Computed values

a shorted capacitor of polar (Pca21) Hf0.5Zr0.5O2 (001) between Au(111) electrodes, 8 cation planes thick, ordered alloy, fcc Au strained to fit the film, abrupt single-domain model, polarization counted from cubic fluorite, polarized from bottom to top, with one O moved from the film's outermost layer into the electrode at the top interface, one per 79 Å², neutral cell by r2SCAN+rVV10 (remark: not checked against measurements; an electrode reconstructed; the defect may be spread over several sites) -> relaxed d$_{min}$(vac–Zr) 2.09 angstrom, relaxed d$_{min}$(vac–O) 1.76 angstrom, relaxed d$_{min}$(vac–Hf) 1.99 angstrom, relaxed d$_{min}$(vac–Au) 2.26 angstrom, distance from the moved O to the nearest Au after relaxation 2.11 angstrom